When an O atom (bonded to 2 In and 1 Zn; 3.89 Å from the defect) at interstitial H (charge +1; as a hydroxyl; nearest metals In at 2.5 Å, In at 2.6 Å, In at 2.7 Å, Zn at 2.9 Å and Ga at 3.2 Å) in low-density a-InGaZnO4 model with ρ = 4.75 g·cm⁻³ is calculated with r2SCAN (remark: not checked against measurements; a learned potential made the glass; without the cell's charged background, about 0.2 eV higher per unit of positive charge; with the core hole its sign may differ), the initial-state O 1s binding energy relative to the average for oxygen in the defect-free film is 0.04 eV and the initial-state oxygen 1s core-electron binding energy minus that of the same atom without the defect is 0.22 eV.